First-principles data

crystal  space group  method  max. abs. magnetic moment per Cu atom (within atomic spheres) [μ_B]
triclinic Cu3(AsO4)2  P-1  hybrid DFT (HSE06)  0.77